We ran vdW-DF-cx on β-PbO (Pbcm) and found that its mass density is 9.74 g/cm^3 and its signed distance to the hull of all other phases (positive above) is -188 meV atom⁻¹. Experimentally, it has a density of 9.56 g/cm³ (massicot (β), synthetic). We ran r²SCAN on the orthorhombic Ca3Cd3Ga8 (013) surface (Immm) and found that its work function φ is 3.43 eV. When AgZn2InTe4 (Pm) is calculated with r²SCAN+rVV10, the mass density is 5.83 g/cm^3, the signed distance to the hull of all other phases (positive above) is 24 meV atom⁻¹ and the cohesive energy is 2.79 eV per atom. We ran HSE06 on rock-salt GaN (Fm-3m) and found that its calculated energy band gap is 1.90 eV. Measurements on GaN (P63mc) find a band gap of 3.3 eV (0 K, direct). We ran the study of doping limits (r²SCAN, against HSE06's band edges) on monoclinic ThTi2O6 (C2/m) and found that its n-type Fermi-level limit below EC is -0.15 eV and its p-type doping limit relative to the valence band maximum is 1.78 eV. When kusachiite (Bi2CuO4) (double counting: following, kelvin: 600) is calculated with r²SCAN+DMFT at 600 K, paramagnetic, the max. long-lived local moment mz (DMFT, PM phase) is 0.82 μ_B and the largest equal-time local moment ⟨m_z²⟩^(1/2) from dynamical mean-field theory (DMFT) is 0.93 μ_B. When monoclinic Na2ZnO2 (P21/c) is calculated with the study of doping limits (r²SCAN, against HSE06's band edges), the n-type Fermi-level limit below EC is -0.33 eV and the p-type doping limit relative to the valence band maximum is 0.54 eV. When Ag2ZnSiTe4 (I-4) is calculated with r²SCAN, the mass density is 5.69 g/cm^3, the signed distance to the hull of all other phases (positive above) is -7 meV atom⁻¹ and the cohesive energy is 2.85 eV per atom. We ran r²SCAN on the tetragonal CoGa2 (101) surface (P4/mmm) and found that its E_surf is 1.52 J m-2. We ran r²SCAN on tetragonal Li4OBr2 (I4/mmm) and found that its heat of formation is -1.83 eV per atom. When the (111) surface of Sc2Ti2O7 (C2/m) is calculated with G₀W₀@r²SCAN, with the vacuum from r²SCAN (remark: about 0.9 eV more on a face of like energy), the EA (G0W0, most stable surface) is 2.06 eV and the ionisation potential of the most stable crystal face from one-shot GW is 8.03 eV. When monoclinic Sb2Se3 (P21/c) is calculated with the study of doping limits (r²SCAN+rVV10, against HSE06's band edges), the n-type Fermi-level limit below EC is 0.11 eV and the p-type doping limit relative to the valence band maximum is 0.26 eV.